Calculated properties

Compound  Method  Result
InAs(110) covered by W  r2SCAN  interface energy 1.91 J/m²
film of cubic CaS(100) on tetragonal La2O2Te(101), coincidence cell 2  r2SCAN+rVV10  work of separation 0.686 J/m²; shortest distance across 2.36 Å; interface dipole 1.35 eV